Computed values

MoF6 adsorbed on Mo(110) precovered with 10.7 NH per nm², 1.12 nm² cell / optB88-vdW//rev-vdW-DF2 (remark: the same calculation in rev-vdW-DF2 missed its lab check on clean surfaces) / energy of adsorption (negative = exothermic): -2.75 eV / adsorption energy relative to that on the clean surface (positive = destabilized): 0.06 eV
amorphous Si3N4 with surface densities of 4.3 NH2 and 4.3 NH per nm², pyridine adsorbed, A = 1.16 nm² per cell / r²SCAN+rVV10 (remark: one patch of a glass that a learned potential made; the slab has a lower form) / adsorption-induced change in cell dipole moment, positive with the positive end outward: 0.44 e Å / ZPE correction to the adsorption energy: 0.05 eV / adsorption entropy ΔS_ads at 250 °C and 1 bar, harmonic approximation: -168 J/(mol K)
clean Si(001)-(2×1) surface with one Ga substituted just below the reaction site, reaction AsH3(g) → AsH2* + H* (dissociative adsorption) at the two atoms of one dimer (bare Si and bare Si), A = 2.36 nm² per surface cell / transition-state theory on HSE06-D3(BJ)//r²SCAN+rVV10 (remark: r2SCAN+rVV10 missed its lab check on barriers; the adsorbed state is at another site) / base-10 logarithm of the rate constant (s⁻¹) at 400 °C, with the adsorbed state as the initial state: 7.8 / base-10 logarithm of the rate constant (s⁻¹) at 600 °C, with the adsorbed state as the initial state: 8.9 / base-10 logarithm of the rate constant (s⁻¹) at 800 °C, with the adsorbed state as the initial state: 9.6 / base-10 logarithm of the rate constant (s⁻¹) at 1000 °C, with the adsorbed state as the initial state: 10.1
Sc-doped wurtzite AlN with Sc on 41.7% of cation sites, fully relaxed Al28Sc20N48 supercell, one special quasi-random structure / HSE06 / piezoelectrically stiffened longitudinal sound velocity along the c axis: 8.31 km s⁻¹
InGaZnO4 in a low-density amorphous state at 5.53 g/cm³, In atom (bonded to 5 O at 2.04 to 2.19 Å), pristine structure from quench run 5 / r²SCAN (remark: such values missed their lab check, which had only other elements; a learned potential made the glass) / ¹¹⁵In quadrupolar coupling constant C_Q: 182 MHz / electric-field-gradient (EFG) asymmetry η: 0.89
single molybdenum adatom on W(110) whose surface layer is a quarter Ti / PBEsol (remark: not checked against measurements; the added element's arrangement is assumed) / E_d (hopping, easiest direction): 1.372 eV
Sr5Al9 (R-3m, rhombohedral), r2SCAN-optimized geometry / LAK / ρλ along the a axis at constant λ: 19.7 ×10⁻¹⁶ Ω m² / (ρ₀λ)_c, constant mean free path: 98.7 ×10⁻¹⁶ Ω m² / constant-mean-free-path ρλ (harmonic mean over the three principal axes): 26.8 ×10⁻¹⁶ Ω m²
interstitial O in amorphous In2O3, at a site where it rests at charge 0 as a peroxide ion, with O bonded to In at 2.17 Å, In at 2.46 Å, In at 2.46 Å, and O bonded to In at 2.12 Å, In at 2.22 Å, Fermi level at the conduction band minimum, against ½O2 / DD-PBE0 (remark: a learned potential made the glass; not checked against measurements, and a related check on crystals missed; a single hole may be bound too weakly; one site in one model; includes a lasting rearrangement of the glass) / formation energy of the defect in the -1 charge state: 0.70 eV
single N-for-Ru substitution 1.3 Å under the terminating Al plane of RuAl(100), N moves off-site on relaxation / BEEF-vdW on rescaled rev-vdW-DF2 geometries (remark: the same calculation in rev-vdW-DF2 missed its lab check on pure metals) / E_form(N_Ru) with respect to NH3(g) − 3/2 H2(g) and solid Ru: 1.26 eV / segregation energy E_seg with respect to the same type of site at a depth of 4.3 Å (negative if this site is favoured): -1.96 eV
gas-phase reaction NCl2 → NCl + Cl / r²SCAN-D4//PBE0-D3(BJ) (remark: not checked against measurements) / DH_298 (bond dissociation enthalpy): 195.7 kJ/mol
complexation equilibrium [FeF4(H2O)2]⁻(aq) + F⁻(aq) ⇌ [FeF5(H2O)]²⁻(aq) + H2O / ωB97M-V/SMD//B3LYP-D4 with 12 explicit outer waters (remark: this method missed its lab check; the method's mean absolute error on like measurements is 1.8 log units) / log stability constant (log₁₀ K) at 25 °C: -0.2 / Δ_rG⦵(25 °C): 1.2 kJ/mol
the intermediate in the aqueous oxidation of the Si-Sn bond of SiF3-SnH3 (a cluster model of SiGeSn) by H2O2, 3 further explicit waters, etchant at 1 mol/L, multistep oxidation; at this point: adduct / B3LYP-D4/C-PCM / Si-Sn bond distance (bond to the leaving group): 2.608 Å / Si–O bond distance (new bond): 1.797 Å / ∠(new bond, bond to LG): 85 degrees
gas-phase reaction TaCl3(OH)2 → TaCl3(OH) + OH / ωB97M(2)//PBE0-D3(BJ) (remark: not checked against measurements) / DH_298 (bond dissociation enthalpy): 440.4 kJ/mol
oxygen vacancy near the a-ZrO2/a-Al2O3 interface, 0.1 Å into the amorphous Al2O3 from interface 1, total charge +1, reaction: H in the O vacancy → the vacancy + H on a nearby anion / HISS (remark: one path at one site in one model; an end point may not be fully relaxed; the reactants have a lower arrangement; not checked against measurements) / E_a (forward): 2.33 eV / ΔE_rxn: 1.55 eV
non-crystalline In–Ga–Zn oxide with [In]:[Ga]:[Zn] = 1:2:1, H atom (of a hydroxyl; nearest O at 0.977 and 2.11 Å; its O has Ga at 1.87 Å (which has 4 O), In at 2.21 Å (6 O), Zn at 2.30 Å (5 O)) at interstitial H (charge +1; as a hydroxyl; nearest metals Ga at 2.4 Å, Zn at 2.7 Å, In at 2.7 Å, Ga at 2.8 Å and In at 3.0 Å) / LAK on r²SCAN geometries (remark: such values missed their lab check, which had only other elements; a learned potential made the glass) / nuclear quadrupole coupling constant C_Q of ²H: 0.261 MHz / electric-field-gradient (EFG) asymmetry η: 0.06
a-SiOCN containing 11 at.% H (Si40O40N18C10H14 cell), reaction Si-C + H2O → Si-OH + H-C of one molecule with one Si-C bond, mean of representative bonds, n = 3 / rev-vdW-DF2 on r²SCAN+rVV10 geometries (remark: the same calculation in r2SCAN+rVV10 missed its lab check on reaction energies; the glass is a bond-switching model) / reaction energy relative to the gas-phase molecule and the pristine glass (negative = exothermic): 0.05 eV
hydroxylated (-111) surface of monoclinic ZrO2, with 4.5 bridging OH groups per nm², reaction MoCp2H2 → MoH(C5H5)2* + H* (MoCp2H2 = bis(cyclopentadienyl)dihydridomolybdenum), A = 1.33 nm² per cell / optB88-vdW//r²SCAN+rVV10 (remark: r2SCAN+rVV10 missed its lab check on barriers) / energy of the transition state with respect to the separated reactants: 1.19 eV
YNiAl2 (Cmcm, orthorhombic), geometry optimized at the r²SCAN level, axis convention a < c < b / HSE06 + Boltzmann transport with a constant mean free path (remark: not checked against measurements) / transverse Lorentz-force magnetoresistance Δρ/ρ (mean over three axes, B × MFP = 100 T nm): 0.90 % / transverse Lorentz-force magnetoresistance Δρ/ρ (mean over three axes, B × MFP = 1000 T nm): 22 % / orbital Δρ_∥/ρ_0 averaged over three axes at Bℓ = 100 T·nm: 0.32 % / orbital Δρ_∥/ρ_0 averaged over three axes at Bℓ = 1000 T·nm: 7.4 %
amorphous In-Ga oxide (In:Ga = 1:2), O atom (bonded to 1 In and 2 Ga; 3.08 Å from the defect) at an O vacancy (charge +2; the missing O was bonded to 1 In and 2 Ga; nearest metals Ga at 1.7 Å, Ga at 1.9 Å, In at 2.2 Å, In at 3.2 Å and Ga at 3.5 Å) / r²SCAN (remark: such values missed their lab check; a learned potential made the glass) / ¹⁷O quadrupole coupling constant (C_Q): 4.99 MHz / electric-field-gradient (EFG) asymmetry η: 0.55
diamond cubic Si (Fd-3m), Nb on Si's site, charge 0, spin 1/2, about D2d symmetry / DD-PBE0 on HSE06 geometries / sum of Nb atomic spin populations: 0.75 electrons / sum of Si atomic spin populations: 0.25 electrons
gaseous Rh(OH), name: hydroxorhodium / CCSD(T)//ωB97X-D3(BJ) (remark: not checked against measurements; a ground state's spin is unsure) / adiabatic ionization potential: 8.37 eV / EA (adiabatic): 1.12 eV
HMe-amd adsorbed on Al/Rh-terminated RhAl(110), HMe-amd: N,N'-dimethylacetamidine / RPBE//rev-vdW-DF2 (remark: the same calculation in rev-vdW-DF2 missed its lab check) / energy of adsorption (negative = exothermic): 0.25 eV / formation energy E_f with respect to gaseous CH4, NH3 and H2: 5.57 eV
gas-phase ion-pair formation e⁻ + Ge(vinyl)2 → Ge(vinyl)⁺ + C2H3⁻ + e⁻ / B2GP-PLYP-D3(BJ)//ωB97X-D3(BJ) (remark: not checked against measurements) / thermochemical threshold at 0 K: 9.47 eV
tetragonal (P42/nmc) HfO2 with Sc on 3.12% of the cation sites and Nb on 3.12% of the cation sites, stress-free, one quasi-random Hf30ScNbO64 cell / HSE06 (remark: the same calculation in r2SCAN+rVV10 missed its lab check; the tetragonal cell is distorted, and is tetragonal only on average; functionals disagree widely) / one third of the trace of the static dielectric tensor at fixed strain: 28.2 / minimum principal value of the static relative permittivity tensor at fixed strain: 17.3 / intermediate principal clamped static permittivity ε^S: 24.1 / largest principal static ε_r at constant strain: 43.1
gallium zinc oxide (amorphous, 1 Ga per 2 Zn), Zn atom (bonded to 4 O and 1 H; to 4 O without the defect; 1.70 Å from the defect) at interstitial H (charge -1; as H on metal; nearest metals Zn at 1.6 Å, Zn at 1.7 Å, Zn at 2.9 Å, Ga at 3.0 Å and Zn at 3.2 Å) / r²SCAN (remark: such values missed their lab check; a learned potential made the glass; usually not the lowest form at this charge) / C_Q(⁶⁷Zn): 15.5 MHz / electric-field-gradient (EFG) asymmetry η: 0.46
aqueous-phase Si–F hydrolysis of Si(OH)2F-F by H2O, microsolvated by 3 additional waters, in pure water, associative channel / r²SCAN-D4/SMD//B3LYP-D4 (remark: this method missed its lab check; the change with temperature is unreliable) / log10 of the pseudo-first-order Eyring rate constant per bond in s⁻¹ at 80 °C in pure water: 6.0 / log10 of the pseudo-first-order Eyring rate constant per bond in s⁻¹ at 160 °C in pure water: 5.7
homogeneous gas reaction MoO2I2 + SiH3 → MoO2I + SiH3I (abstraction route) / PBE0-D3(BJ)//ωB97X-D3(BJ) (remark: the same calculation in ωB97M-V missed its lab check on transition metals' reaction enthalpies) / molar reaction enthalpy Δ_rH at T = 298 K: -22.7 kJ/mol
C2 on Si-terminated C54-TiSi2(111) / rev-vdW-DF2 / net atoms-in-molecules (AIM) charge of the adsorbate: -2.55 e / adsorption-induced work function change at a coverage of one adsorbate per 1.36 nm²: 0.02 eV / largest harmonic frequency of the adsorbed species: 1085 cm-1
OH-terminated amorphous Al2O3 (7.2 OH nm⁻²), bis(cyclopentadienyl)cobalt adsorbed, cell footprint 1.11 nm², gas pressure set to 10 Pa / transition-state theory on r²SCAN+rVV10 (remark: not checked against measurements; one patch of a glass that a learned potential made; the slab has a lower form) / log10 of the equilibrium fractional coverage by the intact molecule at 250 °C, ignoring reactions: -5.4
Cu + Zr system (two neutral atoms in free space), b = 0 trajectory on the lowest electronic state found, as a function of relative translational energy / scalar-relativistic LDA (remark: not checked against measurements) / closest-approach distance at 1000 eV: 0.602 Å / closest-approach distance at 3000 eV: 0.4223 Å
regular Ge-Ge bond near the GeO2/Ge(001) interface, 1.1 Å into the Ge from interface 1, total charge 0, reaction: Ge-Ge + HF → Ge-F + H-Ge / r²SCAN + harmonic transition-state theory (remark: one path at one site in one model; more than one step, with one saddle converged; only H's modes are counted; no tunnelling; not checked against measurements) / H/D KIE for the forward step at 125 °C: 4.2 / H/D KIE for the forward step at 400 °C: 2.5 / k_r,H/k_r,D at 125 °C: 2.0 / k_r,H/k_r,D at 400 °C: 1.6
aqueous species Cu(NO3)(H2O)5⁺, octahedral, doublet, ligand bound by 1 O; ligand, in any protonation state: nitrate / ωB97M-V/SMD//B3LYP-D4 with no outer waters / Wiberg bond order between copper and the coordinating oxygen of the ligand: 0.19 / lowest Cu–OH2 Wiberg bond index: 0.07 / max. WBI(Cu–OH2): 0.20